Calculated properties

## calcium disilicide (R-3m, rhombohedral), silicon vacancy, 6c silicon site, first neighbor another silicon atom 2.43 Å away
r²SCAN + dilute-defect thermodynamics results
remark: not checked against measurements
effective energy of formation of the defect at low temperature, stoichiometric crystal: 2.76 eV

## osmium monosilicide (Pm-3m, cubic), silicon self-interstitial
r²SCAN + dilute-defect thermodynamics results
remark: not checked against measurements; a host atom left its site as it relaxed; may not be converged with the cell's size
effective energy of formation of the defect at low temperature, stoichiometric crystal: 6.94 eV

## NiAl (Pm-3m), Ni on Al's site
r²SCAN + dilute-defect thermodynamics results
remark: not checked against measurements
effective energy of formation of the defect at low temperature, stoichiometric crystal: 0.68 eV

## hafnium monosilicide (Pnma, orthorhombic), silicon-on-hafnium antisite defect
PBEsol + dilute-defect thermodynamics results
remark: not checked against measurements
effective energy of formation of the defect at low temperature, stoichiometric crystal: 2.98 eV

## NbSi2 (P6222), off-center Si on Nb's site
RPBE + dilute-defect thermodynamics results
remark: not checked against measurements
effective energy of formation of the defect at low temperature, stoichiometric crystal: 3.07 eV

## Al1 Cu3 (Pmmn, orthorhombic), copper self-interstitial, with b the longer of the a and b axes
PBEsol + dilute-defect thermodynamics results
remark: not checked against measurements; a host atom left its site as it relaxed
effective energy of formation of the defect at low temperature, stoichiometric crystal: 3.39 eV

## Al3 Hf1 (I4/mmm, tetragonal), aluminum vacancy, Al on 4d in the ideal crystal, tetragonal D0_22 polymorph
r²SCAN + dilute-defect thermodynamics results
remark: not checked against measurements
effective energy of formation of the defect at low temperature, stoichiometric crystal: 2.62 eV

## rhodium aluminide (Pm-3m, cubic), aluminum-on-rhodium antisite defect
RPBE + dilute-defect thermodynamics results
remark: not checked against measurements
effective energy of formation of the defect at low temperature, stoichiometric crystal: 2.79 eV

## Al1 Zr1 (Cmcm, orthorhombic), zirconium-on-aluminum antisite defect
PBEsol + dilute-defect thermodynamics results
remark: not checked against measurements
effective energy of formation of the defect at low temperature, stoichiometric crystal: 1.14 eV

## PtSi (Pnma), Si on Pt's site
r²SCAN + dilute-defect thermodynamics results
remark: not checked against measurements; the crystal distorts easily, so it may depend on the cell
effective energy of formation of the defect at low temperature, stoichiometric crystal: 2.01 eV

## zirconium monosilicide (Cmcm, orthorhombic), zirconium vacancy
r²SCAN + dilute-defect thermodynamics results
remark: not checked against measurements
effective energy of formation of the defect at low temperature, stoichiometric crystal: 2.27 eV

## Al3 Ni2 (P-3m1, trigonal), aluminum self-interstitial
PBEsol + dilute-defect thermodynamics results
remark: not checked against measurements
effective energy of formation of the defect at low temperature, stoichiometric crystal: 0.62 eV

## scandium monosilicide (Cmcm, orthorhombic), scandium self-interstitial
RPBE + dilute-defect thermodynamics results
remark: not checked against measurements
effective energy of formation of the defect at low temperature, stoichiometric crystal: 5.60 eV

## niobium trialuminide (I4/mmm, tetragonal), niobium vacancy, D0_22 structure
r²SCAN + dilute-defect thermodynamics results
remark: not checked against measurements
effective energy of formation of the defect at low temperature, stoichiometric crystal: 1.88 eV

## zirconium trialuminide (I4/mmm, tetragonal), aluminum-on-zirconium antisite defect, D0_23 structure
PBEsol + dilute-defect thermodynamics results
remark: not checked against measurements
effective energy of formation of the defect at low temperature, stoichiometric crystal: 1.89 eV

## Al1 Au1 (P21/m, monoclinic), gold-on-aluminum antisite defect, 2e Al site with nearest neighbour Au at 2.59 Å (β = 92°)
r²SCAN + dilute-defect thermodynamics results
remark: not checked against measurements
effective energy of formation of the defect at low temperature, stoichiometric crystal: 1.07 eV